Ag4TeSe3S2 (Cm) | r2SCAN meta-GGA | average distance between Se and its 6 nearest neighbours: 2.781 Å | average distance between S and its 6 nearest neighbours: 2.727 Å
Sc7Co2Se2 (Imm2), (010) surface, 6.9 Å film | DFT (PBEsol) | work function: 3.96 eV
Ca2IrZn6 (P-3m1) | BLYP | mean density of states in a window of roughly ±0.4 eV centred on E_F: 0.380 states/eV per atom
Li2SrSe2 (P-3m1) | DFT (PBEsol) | lowest zone-center optical phonon frequency (negative if imaginary): 101.0 cm^-1 | mean clamped-ion dielectric constant: 4.942 | polarization-averaged long-wavelength refractive index: 2.223 | signed birefringence (n_ε − n_ω): -0.006
TeSe2, S substituting for Se in a sheet, 1 out of 24 | SCAN+rVV10 | valence band maximum below the vacuum level: 5.88 eV
TaPd5Al (P4/mmm), neutral Pd antisite on the Ta site, 28-atom supercell, referenced to the pure elements | DFT (PBEsol) | defect formation enthalpy ΔH_f: 1.47 eV
Mg2La3Ag (P4/mmm) | PET-OMAD-S (machine-learned potential) (remark: without LO-TO splitting) | highest phonon wavenumber at q = 0 (without LO–TO splitting): 190 cm^-1
SrAgCu2 (R3m), (11-20) slab, t_film = 4.3 Å | PET-MAD-S 1.6 (machine-learned potential) | surface energy: 0.96 J/m^2
NbW2S5Te (Cm) | r2SCAN+D3(BJ) | a: 12.74 Å | unit cell dimension b: 3.296 Å | lattice parameter c: 9.977 Å | ρ_calc: 6.996 g/cm^3 | avg. NN distance r_NN: 2.444 Å | β (conventional cell): 122.0 deg
Ti3Fe2Pd, thin (110)-oriented layer, thickness ≈ 8 Å, indices referred to the ordered cell | MGGAC | mean density of states in a window of roughly ±0.2 eV centred on E_F: 0.744 states/eV per atom
A15 Mo3Al (Pm-3n), Pb substituting for Al, 1 in 8 | r2SCAN-L | mean density of states in a window of roughly ±0.4 eV centred on E_F: 0.481 states/eV per atom
La5PSe4 (I4/mmm), (001) surface, 15.0 Å film | HSE06 hybrid DFT (remark: doubtful: it includes the strain energy of another functional's geometry) | surface energy: 0.56 J/m^2